formula & system & theory & remark & migration energy of the substitutional gallium–copper vacancy complex along [$\bar{1}$01] [eV] & migration energy of the substitutional gallium–copper vacancy complex along [1$\bar{2}$1] [eV] \\
\hline
Ga transport along the coincidence interface of Cu(111) with TaN(0001) of WC type, N-terminated & coincidence-site match of 4:3 surface cells, θ = 30°, TaN strain -0.6%, -0.6% & GGA-PBEsol & the same calculation in r2SCAN missed its lab check; an idealized interface & 0.72 & 0.72 \\